At the rev-vdW-DF2 level, the dissociation step *CH2CCC → *CH2C + *C2 on the (10-15) facet of Ru shows a carbon–carbon distance in the transition structure (bond being broken) of 1.89 Å, an imaginary frequency of the transition state (magnitude, rigid slab) of 576 cm-1, a net Bader charge on the adsorbate in the activated complex of -1.37 e and a ZPE difference between transition state and initial state of -0.13 eV.